Calculations on Cu1 S1 Se1 Zn1 (space group R3m, rhombohedral) with r²SCAN yield a plasma frequency of 3.67 eV, a rms Fermi velocity of 4.38 ×10⁵ m/s, a resistivity times mean free path of 16.7 ×10⁻¹⁶ Ω m², a lowest plasma frequency of 3.27 eV, a highest plasma frequency of 3.86 eV and a resistivity times mean free path along best axis of 15.2 ×10⁻¹⁶ Ω m².
Calculations on Cr1 F8 In2 Ti1 (space group P1̄, triclinic) with r2SCAN+U+rVV10 shifted to the HSE06 gap yield a refractive index at long wavelengths of 1.95, an electronic permittivity of 3.78, a refractive index at 589 nm of 2.07, a birefringence at long wavelengths of 0.190, a birefringence at 589 nm of 0.308 and an onset of direct absorption at 1 per μm of 2.62 eV.
With r2SCAN+rVV10, we obtain for Cr1 Hf2 K2 Se6 (space group C2/m, monoclinic) a distance to the next valence band of its spin of 1.11 eV.
Calculations on F5 Rb4 Tl1 (space group I4, tetragonal) with r2SCAN shifted to the HSE06 gap yield an onset of direct absorption at 1 per μm of 5.91 eV, a calculated onset above band gap of 0.14 eV, an onset of direct absorption at 10 per μm of 5.91 eV, a direct absorption at 589 nm of 0.00 per μm and an efficiency of an ideal solar cell 0.5 μm thick by direct absorption of 0.0 %.